Computed values

| crystal | space group | case | theory | remark | result |
|---|---|---|---|---|---|
| orthorhombic TaNiTe₂ | Pmna | Taᵢ× defect, simulation box of 32 atoms | DFT-PBEsol | - | density of states within about 0.4 eV of the Fermi energy 0.463 states/eV per atom |
| ScFeC2 | P4/nmm | Mo substituting for Fe, 1 in 8 | hybrid DFT (HSE06) | - | density of states within about 0.4 eV of the Fermi energy 0.264 states/eV per atom; electron spin polarization in an energy window around EF -12.12 %; net magnetic moment of the simulation cell (spin only) 11.07 μ_B; largest atomic spin magnetic moment 2.221 μ_B |
| orthorhombic ZrPdIn₂ | Cmcm | (001) slab, slab thickness = 6.9 Å | PBEsol+DMFT | - | largest screened d-shell local moment in the paramagnetic phase 0.015 μ_B; largest instantaneous d-shell moment m_inst 0.724 μ_B; quasiparticle mass enhancement factor m*/mb 1.006 |
| BaMg₂Ge₂ | - | thin film exposing the (100) face, thickness t ≈ 9 Å | hybrid DFT (HSE06) | - | calculated E_gap 0.00 eV |
| monoclinic TaMo₁₀ | C2/m | Ta(Mo)× defect (site 3 of 5), simulation box of 33 atoms | hybrid DFT (HSE06) | - | density of states within about 0.4 eV of the Fermi energy 0.402 states/eV per atom |
| trigonal TaNbMo₂C₂ | P3m1 | V(C)× defect (next to 3 Mo and 3 Nb), simulation box of 24 atoms | DFT (r2SCAN) | - | mean radial displacement of the defect's first coordination shell (positive outward) 0.015 Å; maximum atomic displacement in the host lattice 0.066 Å |
| trigonal ZrTi₂N₃ | P3̄m1 | Mn(Ti) defect (site 1 of 2), with 25% manganese | optB86b-vdW | - | density of states within about 0.4 eV of the Fermi energy 0.497 states/eV per atom; electron spin polarization in an energy window around EF -25.15 %; net magnetic moment of the simulation cell (spin only) 1.266 μ_B; largest atomic spin magnetic moment 1.397 μ_B |
| tetragonal Fe₂Ir₃Zn | P4/mmm | (101) slab, slab thickness = 10.4 Å | DFT (r2SCAN) | doubtful | work function Φ 4.51 eV |